{"formula": "LiSc", "sg": "P4/mmm, tetragonal", "xc": "PET-OMat-S (machine-learned potential)", "energy measured from that of the P4/nmm ordering with an unlike-pair fraction of 17% [meV/atom]": 55.66}